O-site N near the a-SiO2/a-InGaZnO4 interface, a-InGaZnO4 side, 1.3 Å from interface 1, local coordination 1 Ga + 2 In; HSE06 hybrid DFT (remark: one site in one model; this method missed its lab check); 14N isotropic hyperfine interaction at the main spin-bearing atom, charge state +4 19.1 MHz
a Ga vacancy near the interface of SiO2 on the polar faces of Al0.25Ga0.75N, 3.9 Å into the Al0.25Ga0.75N from interface 2, the N face, (000-1), of Al0.25Ga0.75N against SiO2, at a site bonded to 4 N; HSE06 hybrid DFT (remark: one site in one model; this method missed its lab check); 14N isotropic hyperfine interaction at the main spin-bearing atom, charge state 0 12.1 MHz
O vacancy with 2 N in place of 2 O beside it near the interface of amorphous Al2O3 on β-Ga2O3(-201), 1.1 Å into β-Ga2O3 from interface 1; HSE06 hybrid DFT (remark: one site in one model; the defect moves or rebonds away from this site; this method missed its lab check); 14N isotropic hyperfine interaction at the main spin-bearing atom, charge state +1 31.3 MHz